Calculated properties

formula; space group; system; functional; calculated bandgap [eV]
AlB3N4; #187; at p = 1.5 GPa; GW (G0W0 from PBE); 3.88